α-Al2O3 (R-3c, No. 167), La substitutional on Al next to an O interstitial, charge -1, spin 1/2, about C1 symmetry, nucleus: O with 3 Al at 1.80 to 1.99 Å and 1 O at 1.87 Å, part of the defect, 1.87 Å from the atom with the most spin by PBEsol on HSE06 geometries (remark: this charge is never the stable one) -> ¹⁷O isotropic hyperfine coupling constant -49.5 MHz, A_dip(¹⁷O) (A∥ = A_iso + 2A_dip) -72.0 MHz, ¹⁷O quadrupole coupling constant -4.22 MHz, integrated spin magnetization in the atom's Voronoi volume 0.420 electrons
a-In–Ga–Zn–O with cation ratio In:Ga:Zn = 2:1:3, Zn atom (bonded to 3 O and 1 H; to 4 O without the defect; 1.72 Å from the defect) at an O vacancy holding one H (charge +1; as H on metal; the missing O was bonded to 1 Ga and 3 Zn; nearest metals Zn at 1.8 Å, Zn at 2.0 Å, Zn at 2.3 Å, Ga at 2.9 Å and Zn at 3.4 Å) by LAK on r2SCAN geometries (remark: such values missed their lab check; a learned potential made the glass) -> ⁶⁷Zn quadrupole coupling constant (C_Q) -9.3 MHz